First-principles data

| formula | case | functional | remark | nuclear quadrupole coupling constant C_Q of ¹⁷O [MHz] | η_Q |
|---|---|---|---|---|---|
| underdense amorphous InGaZnO4 of density 5.24 g/cm³ | O atom (bonded to 2 In and 2 Zn; 3.43 Å from the defect) at interstitial H (charge -1; as a hydroxyl; nearest metals Zn at 2.7 Å, In at 2.8 Å, Ga at 2.8 Å, In at 3.0 Å and Zn at 3.1 Å) | r²SCAN | such values missed their lab check; a learned potential made the glass; metals trap two of the electrons, and in HSE06 such forms are almost never as stable as charge +1; includes a lasting rearrangement of the glass | 1.77 | 0.57 |